Calculated properties

## YScCu2O4 (P-3m1), -3.6% biaxial strain in the (0001) plane
TASK results
mean electron effective mass: 0.95 electron masses

## Ba3Zn2O5 (Immm)
DFT-PBEsol results
remark: doubtful: the gap is so narrow that the bands may be inverted
mean electron effective mass: 0.38 electron masses

## wurtzite AlN (P63mc), +3% shear strain between [1-100] and [11-20]
DFT (r2SCAN) results
mean electron effective mass: 0.31 electron masses

## In3GaSe3S (Cm)
r2SCAN+D3(BJ) results
mean electron effective mass: 0.14 electron masses

## Al5GaP5As (P1)
r2SCAN+D4+SOC results
mean electron effective mass: 0.32 electron masses

## Ag3AlGa2S6 (P31c)
SG4 results
remark: doubtful
mean electron effective mass: 0.35 electron masses

## CdGeCl6 (R-3), in the unit cell of CdSnCl6
optB86b-vdW results
mean electron effective mass: 0.51 electron masses

## coesite (SiO2) (C2/c), -2.4% uniaxial strain along [001]
DFT (r2SCAN) results
mean electron effective mass: 0.47 electron masses
observed: SiO2 (amorphous): electron mass 0.5 m_e (film, tunnelling effective mass, thermally grown thin oxide, Fowler-Nordheim tunnelling)

## Au2N2C2SO (Pm), on the lattice of Ag2N2C2SO
HSE06+D3(BJ) results
mean electron effective mass: 0.70 electron masses

## C14H12Br4 (P-1), P = 1.5 GPa
HSE06+D3 results
mean electron effective mass: 0.92 electron masses

## barium platinate (P6_322)
DFT (r2SCAN) results
remark: doubtful
mean electron effective mass: 1.79 electron masses

## 3R-WS2 (R3m)
DFT (LDA) results
mean electron effective mass: 0.55 electron masses